Calculated properties

r2SCAN run on CaIrP, slab model of the (100) surface, film thickness ~8 Å, plane indexed on the ordered lattice, La replacing the outermost Ca atoms finished: work function = 2.98 eV
r2SCAN+SOC run on BaPd2Ag4 (I4/mmm, no. 139), (100) face, thickness t = 3.5 Å finished: work function = 4.57 eV
r2SCAN run on Hf2ZnIn (P4/mmm, no. 123), (110) face, thickness t = 10.7 Å finished: work function = 4.05 eV
BEEF-vdW run on CrRuIrGa (F-43m), (110) surface, 4.2 Å film (remark: not the ground state; doubtful) finished: work function = 4.91 eV
PBEsol run on Pd3AuSn6 (R-3m, no. 166), (11-20) face, thickness t = 8.8 Å finished: work function = 4.49 eV
r2SCAN run on MgZrSe2 (P63/mmc, no. 194), (11-20) face, thickness t = 9.3 Å finished: work function = 3.57 eV
optB88-vdW run on AuCu2Sn4 (R-3m), (0001) surface, 8.9 Å film finished: work function = 4.30 eV
r2SCAN run on beta-PtO2 (Pnnm), (110) surface, 9.5 Å film finished: work function = 7.01 eV
BLYP run on MgMnAu2 (P4/mmm), (110) surface, 6.8 Å film finished: work function = 3.50 eV
PBEsol run on Fe2Co3Pt5 (P4/mmm, no. 123), (110) face, thickness t = 7.6 Å finished: work function = 5.16 eV
LDA run on Ca4SnP (P4/mmm, no. 123), (101) face, thickness t = 8.2 Å finished: work function = 2.08 eV
MS-B86bl run on Y2ZrRh3 (P-3m1, no. 164), (10-10) face, thickness t = 8.2 Å finished: work function = 2.76 eV